PBEsol on HSE06 geometries gives interstitial vanadium (V, which isn't a vacancy) in diamond-cubic Ge (Fd-3m) (at the measured lattice, charge +2, spin 3/2, about Td symmetry, nucleus: Ge with 4 Ge at 2.45 to 2.52 Å and 1 V at 2.86 Å, 2.86 Å from the atom with the most spin, mean of 6 alike) (remark: the isotropic part lacks core polarization) a ⁷³Ge Fermi contact hyperfine interaction of -0.02 MHz and a ⁷³Ge axial hyperfine parameter b (defined by A∥ = a + 2b) of -1.23 MHz.